Crystal & Case & Theory & Remark & Result \\
\hline
Pbcn Mo2C(101) on P63/mmc Tl(0001) & - & r2SCAN+rVV10 & - & W_sep 2.19 J m-2; minimum distance across the interface d_min 2.66 Å; work function of the film minus that of the substrate 0.40 eV \\
PdSn contact on AlGaAs2(001) & - & r2SCAN & - & interface energy E_int 0.92 J m-2 \\
cubic germanium telluride (100)/cubic sodium bromide (100) junction & - & r2SCAN+rVV10 & - & W_sep 0.37 J m-2; minimum distance across the interface d_min 3.26 Å; interface dipole Δ 0.39 eV \\
B2 PrHg(100)/sulvanite-type copper tantalum telluride (100) junction & - & r2SCAN+rVV10 & this method failed a lab check: work of separation & W_sep 1.67 J m-2 \\
substitutional Ga at the SiO2/Si(001) interface, Si site, dimer model & 1.69×10¹⁴ atoms/cm² & r2SCAN & a nearly equal site gives another shift; an idealized interface; this method failed its lab check & E(impurity at interface) − E(impurity in bulk Si) -0.05 eV \\
cubic Nb3Pt(100)/cubic zirconium dodecaboride (100) junction & - & r2SCAN+rVV10 & - & W_sep 5.45 J m-2; minimum distance across the interface d_min 2.16 Å; work function of the film minus that of the substrate -0.45 eV \\
P-31m Ta2N(10-10) on Cmcm CsCuO(100) & - & r2SCAN+rVV10 & - & minimum distance across the interface d_min 2.05 Å; interface dipole Δ 2.60 eV \\
Fm-3m SrO(100) on F-43m AlAs(100) & - & r2SCAN+rVV10 with HSE06 band edges & - & valence band step from the substrate to the film -2.69 eV; conduction band step from the substrate to the film 0.11 eV \\